Simulation summary

Crystal & Symmetry & Case & Method & Remark & Substitutional energy [eV] \\
\hline
Ga₂Al₄PAs₅ & P3m1 & Ge_As (site 5 of 5), 1 in 15 & SevenNet-l3i5 (machine-learned potential) & - & 1.4 \\
HfTiS₂Se₂ & - & Cl_S in a sheet, 1 in 12 & r2SCAN & - & -0.5 \\
In₂Al₂P₃As & Pmm2 & Ge_Al (next to 4 P), 1 in 8 & AM05 & doubtful: it includes the strain energy of another functional's geometry & 1.8 \\
TiWN₂ & P6̄m2 & Bi_W, 1 in 9 & MACE-MPA-0 (machine-learned potential) & - & 5.7 \\
InBP₂ & R3m & Ti_In, 1 in 7 & PBEsol & - & -2.6 \\
ordered InP₀.₅As₀.₅ & Pmn2₁ & Sb_As, 1 in 8 & LDA & doubtful: it includes the strain energy of another functional's geometry & 0.4 \\
selenium (Se) & P3₁21 & Br_Se, 1 in 27 & r2SCAN+D3(BJ) & doubtful: it includes the strain energy of another functional's geometry & 0.7 \\
GaB₃As₃Sb & Pmm2 & Sn_B (site 2 of 3), 1 in 12 & PET-MAD-S 1.6 (machine-learned potential) & - & 1.1 \\